Simulation summary

Crystal & Symmetry & Case & Method & Result \\
\hline
TiPt$_{9}$Cu$_{2}$ intermetallic & #123 & point defect $\mathrm{V_{Cu}}^{0}$, 48-atom simulation cell & r2SCAN+SOC & DOS near E$_{F}$ (about ±0.4 eV) 0.846 states/eV per atom \\
Cd$_{2}$Zn$_{2}$S$_{3}$Se & #8 & - & hybrid DFT (HSE06) & mean nearest-neighbour (NN) distance of cadmium for a coordination number of 4 2.548 Å \\